DFT results

At the HISS level, a regular As–As bond with an extra F near the interface of As-terminated GaAs(001) capped by Al2O3 (1.0 Å into the GaAs from interface 1, the upper As-terminated (001) face of GaAs against Al2O3) (remark: one site in one model; one charge is only metastable; the passivant doesn't stay bonded at the defect; the defect moves or rebonds away from this site; includes a wider rearrangement of the stack; the same calculation in HSE06 missed its lab check) shows a (0/-1) charge transition level above the VBM of GaAs of -0.12 eV.